## Y<sub>3</sub>Ir<sub>2</sub>AuIn<sub>3</sub> [P-62m]
DFT (r2SCAN) results
phonon energy at which the cumulative resistivity at 77 K reaches 50% of its total: 10 meV

## V6SnSb [Pm-3]
PBEsol + SOC results
phonon energy at which the cumulative resistivity at 77 K reaches 50% of its total: 12 meV

## LaMgPdGe<sub>2</sub> [I-4m2]
DFT (r2SCAN) results
phonon energy at which the cumulative resistivity at 77 K reaches 50% of its total: 12 meV

## NiPd<sub>2</sub>Zn<sub>3</sub> [P4/mmm]
DFT (r2SCAN) results
phonon energy at which the cumulative resistivity at 77 K reaches 50% of its total: 12 meV

## niobium tin carbide MAX phase
PBEsol + SOC results
phonon energy at which the cumulative resistivity at 77 K reaches 50% of its total: 17 meV

## LaYMg<sub>2</sub>Ag<sub>4</sub> [R-3m]
DFT (r2SCAN) results
phonon energy at which the cumulative resistivity at 77 K reaches 50% of its total: 5.6 meV

## CrB-type NdPt
DFT (r2SCAN) results
phonon energy at which the cumulative resistivity at 77 K reaches 50% of its total: 9.0 meV

## MgNi<sub>2</sub>Sn [Fm-3m]
DFT (r2SCAN) results
phonon energy at which the cumulative resistivity at 77 K reaches 50% of its total: 12 meV

## Hf<sub>2</sub>GaN [P6<sub>3</sub>/mmc]
DFT (r2SCAN) results
phonon energy at which the cumulative resistivity at 77 K reaches 50% of its total: 12 meV

## BaPd4B [Pnma]
DFT (r2SCAN) results
phonon energy at which the cumulative resistivity at 77 K reaches 50% of its total: 9.7 meV

## NbVP [Pnma]
DFT (r2SCAN) results
phonon energy at which the cumulative resistivity at 77 K reaches 50% of its total: 19 meV

## ScPtGe [Pnma]
DFT (r2SCAN) results
phonon energy at which the cumulative resistivity at 77 K reaches 50% of its total: 11 meV

## YNi3Ga2 [P6/mmm]
DFT (r2SCAN) results
phonon energy at which the cumulative resistivity at 77 K reaches 50% of its total: 13 meV

## SrAuIn<sub>2</sub>Ge [I4mm]
PBEsol + SOC results
phonon energy at which the cumulative resistivity at 77 K reaches 50% of its total: 7.7 meV

## Ca<sub>2</sub>PdGe<sub>3</sub> [P6/mmm]
DFT (r2SCAN) results
phonon energy at which the cumulative resistivity at 77 K reaches 50% of its total: 10 meV

## CaCu5-type NdPt<sub>5</sub>
DFT (r2SCAN) results
phonon energy at which the cumulative resistivity at 77 K reaches 50% of its total: 8.3 meV

## Ti<sub>2</sub>InC MAX phase
DFT (r2SCAN) results
phonon energy at which the cumulative resistivity at 77 K reaches 50% of its total: 17 meV

## Au3TiTe4 [P-43m]
PBEsol + SOC results
phonon energy at which the cumulative resistivity at 77 K reaches 50% of its total: 5.5 meV

## titanium tin carbide MAX phase [P6<sub>3</sub>/mmc]
DFT (r2SCAN) results
phonon energy at which the cumulative resistivity at 77 K reaches 50% of its total: 17 meV

## NiCu<sub>3</sub> [I4/mmm]
DFT (r2SCAN) results
phonon energy at which the cumulative resistivity at 77 K reaches 50% of its total: 18 meV

## SmPtAs [P6<sub>3</sub>/mmc]
DFT (r2SCAN) results
phonon energy at which the cumulative resistivity at 77 K reaches 50% of its total: 10 meV

## MgAgAu<sub>2</sub> [I4/mmm]
DFT (r2SCAN) results
phonon energy at which the cumulative resistivity at 77 K reaches 50% of its total: 8.0 meV

## Mg<sub>2</sub>Ga<sub>5</sub> [I4/mmm]
DFT (r2SCAN) results
phonon energy at which the cumulative resistivity at 77 K reaches 50% of its total: 11 meV

## YMg2Pd5 [I4/mmm]
DFT (r2SCAN) results
phonon energy at which the cumulative resistivity at 77 K reaches 50% of its total: 12 meV